DFT results

When a defect pair of a substitutional N impurity at the O site and a substitutional Hf impurity at the Zr site in monoclinic O$_{2}$Zr (P2$_{1}$/c) (charge +2, spin 1/2, on the O site with 3 Zr at a mean 2.09 Å, about C1 symmetry, nucleus: Zr with 7 O at 2.03 to 2.29 Å, 3.12 Å from the atom with the most spin) is calculated with DD-PBE0 on HSE06 geometries (remark: the isotropic part is numerically unsure by about 3 MHz; the isotropic part lacks core polarization), the isotropic ⁹¹Zr hyperfine coupling a is -17.9 MHz.